First-principles data

Calculations on a Ti atom (bonded to 6 N at 2.08 to 2.37 Å; bonded to the added N; in the electrode's outer plane) at N on O's site (2.4 Å into the amorphous HfO2 from the electrode's outer plane) in a stack of amorphous HfO$_{2}$ capacitor with TiN(001) electrodes with LAK ΔSCF on r2SCAN geometries (remark: atoms' shifts narrowly missed their lab check; one small model of the interface; the stack has a lower, rebuilt form; includes a wider rearrangement of the stack) yield a core-level Ti 2p3/2 binding energy (from the Fermi level, calibrated to one measured line) of 455.07 eV and a core-level Ti 2p binding-energy shift (relative to the mean line inside the electrode without the defect) of 0.01 eV.